First-principles data

Compound	Space group	Case	Theory	Remark	Result
Ca3InN3	Cmcm, no. 63	(010) slab, outermost layer In, subsurface Ca2N3, from the bulk band edges	r2SCAN	-	ionization potential 3.5 eV
BC4NaO8	Cmcm, no. 63	(101) slab, outermost layer a half layer of O, subsurface a half layer of O, a half layer of C, a half layer of NaB, a half layer of C, a half layer of O, a half layer of O and 2 O, from the bulk band edges	HSE06	-	ionization potential 9.0 eV
stannite-type Cu2Se4SnZn	-	antisite Cu on the Zn sublattice	r²SCAN with HSE06 band edges	-	acceptor ionization energy (-1/0) 0.05 eV; (-1/0) acceptor level below the conduction band 0.56 eV
K6NbAs3O	P213	neutral Nb vacancy, Nb-rich	r²SCAN+rVV10	ends as As on Nb's site beside a vacancy of As	formation energy before relaxation 9.17 eV; change in net magnetic moment 1 Bohr magnetons
Ca3HfZr2N6	C2/m	Al on Zr's site	r²SCAN with HSE06 band edges	-	(-1/+3) transition level above the valence band 0.23 eV; (-1/+3) transition level below the conduction band 1.18 eV
SrRh2F11	I4/mcm	(101) surface, ending in F over F, from the bulk band edges	HSE06	-	ionization potential 8.7 eV
Ga3LaPd2	P6/mmm, no. 191	(10-10) slab, outermost layer LaGa, subsurface Pd and, on the other side, outermost layer Pd, subsurface 2 Ga	r2SCAN	-	surface energy averaged over both terminations 1.10 J m-2; mean tensile surface stress averaged over in-plane directions 1.2 N/m
HfLiRbS3	Cmcm, no. 63	Rb monovacancy	r²SCAN with HSE06 band edges	further charges may be stable	no-phonon line energy for electron trapping by the defect in charge state 0 2.24 eV; relaxation energy for electron capture in charge state 0 1.12 eV; mean phonon energy E_ph for capture of an electron by the 0 charge state 25 meV; lower-bound Huang-Rhys factor for capture of an electron by the defect with charge 0 44.4; classical energy barrier to non-radiative electron capture by the defect in charge state 0 0.28 eV; E_em (radiative e⁻ capture, initial charge 0) 1.11 eV